Simulation summary

DFT-PBEsol run on NbNiCuAl in F-43m finished: DOS within ~0.2 eV of E_F = 0.582 states/eV per atom, average band velocity magnitude at E_F = 3.803 10⁵ m/s, polycrystalline shear modulus in the Voigt-Reuss-Hill approximation = 54.73 GPa, Young's modulus E in the Hill approximation = 149.4 GPa, C11 = 218.9 GPa, C12 = 166.6 GPa
DFT-PBEsol run on Ga2AlP2As in Pmm2, neutral Ga-site vacancy (VGa) (site 4 of 4), supercell size: 24 atoms finished: mean outward displacement of first-shell atoms from the defect site = -0.111 Å, largest host-atom relaxation distance = 0.155 Å
DFT-r2SCAN run on Hf4NiAl in P4/mcc, neutral Ni-site vacancy (VNi), 24-atom simulation cell, with respect to the elemental phases finished: energy of formation = 2.33 eV
DFT-HSE06 run on Ge2Sb4STe7 in Cm finished: calculated energy of the lowest unoccupied state relative to the highest occupied state = 0.145 eV
r2SCAN-L run on silver trifluoride in Im-3, neutral O interstitial (O_i), supercell size: 32 atoms finished: DOS within ~0.4 eV of E_F = 0.312 states/eV per atom
PET-OMat-S (machine-learned potential) run on Ba2AuGa3Ge4 in P-4m2, neutral Au antisite on the Ga site (AuGa) (5-fold site), 40-atom simulation cell, with respect to the elemental phases finished: energy of formation = -0.60 eV
DFT (LDA) run on KNaZnO2 in C2/c, (001) surface, 4.4 Å film (remark: doubtful: it includes the strain energy of another functional's geometry) finished: surface formation energy = 0.58 J/m^2
DFT (LDA) run on lanthanum antimonide(110) surface in P4/mmm, film thickness 11.7 Å (remark: doubtful: it includes the strain energy of another functional's geometry) finished: surface formation energy = 0.84 J/m^2
DFT-PBEsol run on delafossite LaCuO2 in R-3m, Bi incorporated on the Cu sublattice (BiCu), on 1 of 8 sublattice sites (remark: doubtful: the moment doesn't fit the electron count, so bands are partly filled on this k-mesh) finished: M_tot per cell = 1.556 Bohr magnetons, maximum local spin moment = 0.209 Bohr magnetons
DFT (LDA) run on CsY2F7 in Cmmm, neutral F-site vacancy (VF) (site 2 of 3), supercell size: 40 atoms finished: M_tot per cell = 1 Bohr magnetons, maximum local spin moment = 0.526 Bohr magnetons
r2SCAN+SOC run on La3Ga2Ge4(001) surface in C2/m, film thickness 8.5 Å finished: DOS within ~0.2 eV of E_F = 0.439 states/eV per atom
DFT-r2SCAN run on NbMoSi in P-62m finished: unit-cell parameter a = 6.919 Å, cell length c = 3.336 Å
DFT-PBEsol run on CeNiAlSi3 in Cmcm finished: formation energy from the elements = -0.55 eV per atom
HISS+SOC run on Sr2La4Sn3O2(101) surface in I4/mmm, film thickness 9.7 Å finished: ionisation energy = 2.56 eV
vdW-DF2 run on Pt2CoPdNi4Si4 in I4mm finished: cell volume per atom = 13.6 A^3/atom
r2SCAN+SOC run on ditantalum nitride in P-31m, Ru incorporated on the Ta sublattice (RuTa), on 1 of 18 sublattice sites finished: DOS within ~0.4 eV of E_F = 0.397 states/eV per atom
AM05 run on TiSi in Cmcm, neutral O interstitial, 24-atom cell finished: DOS within ~0.4 eV of E_F = 0.489 states/eV per atom
PBE0 run on CdZn3S2Te2 in Cm, Ga incorporated on the Zn sublattice (GaZn) (site 6 of 6), on 1 of 12 sublattice sites (remark: doubtful) finished: M_tot per cell = 0.500 Bohr magnetons, maximum local spin moment = 0.159 Bohr magnetons
PBEsol+DMFT run on Ta2Fe3Sn in P6_3/mmc finished: maximum long-time d-shell magnetic moment in the paramagnetic phase = 1.250 Bohr magnetons, maximum short-time (τ = 0) d-shell moment = 2.100 Bohr magnetons
r2SCAN+SOC run on Ta5MoN6 in P31m, neutral N-site vacancy (VN) (next to 5 Ta), supercell size: 36 atoms finished: DOS within ~0.4 eV of E_F = 0.260 states/eV per atom
HSEsol run on Hf2Sn3S9Se in Cm finished: calculated direct gap E_g,dir = 1.855 eV
DFT-r2SCAN run on SrPuO4(11-20) surface in R-3m, film thickness 3.9 Å finished: conduction band minimum below the vacuum level = 3.37 eV
DFT (LDA) run on SrFeN2 in P2_1/c finished: DOS within ~0.4 eV of E_F = 0.587 states/eV per atom
HISS+SOC run on FrCdI3 in C2/m finished: calculated band gap E_g = 3.88 eV
DFT-HSE06 run on SrNi2Ga2(001) surface in Fddd, film thickness 9.4 Å (remark: doubtful: it includes the strain energy of another functional's geometry) finished: surface formation energy = 1.33 J/m^2
OFR2 run on Ti3Ta2Ru4Co in P4mm, neutral Ti antisite on the Ta site (TiTa) (site 1 of 2), supercell size: 40 atoms finished: DOS within ~0.4 eV of E_F = 0.858 states/eV per atom
DFT-r2SCAN run on Sr2TiO3F2(100) surface in P4/nmm, film thickness 3.8 Å finished: ionisation energy = 6.39 eV
MACE-MPA-0 (machine-learned potential) run on Al2B3P4As in R3m finished: cell volume per atom = 15.4 A^3/atom
SG4 run on RuIr3(0001) surface in P6_3/mmc, film thickness 10.9 Å finished: workfunction = 5.44 eV
DFT (LDA) run on Cd3SSe2 in P63mc, (10-10) surface, 7.3 Å film (remark: doubtful: it includes the strain energy of another functional's geometry) finished: surface formation energy = 0.39 J/m^2
DFT-r2SCAN run on HgZn4S5 in I-4, neutral Hg antisite on the S site (HgS) (next to 4 Zn), supercell size: 30 atoms finished: mean outward displacement of first-shell atoms from the defect site = 0.290 Å, largest host-atom relaxation distance = 0.298 Å
DFT-r2SCAN run on TaW5(110) surface in C2/m, film thickness 9.0 Å finished: workfunction = 4.09 eV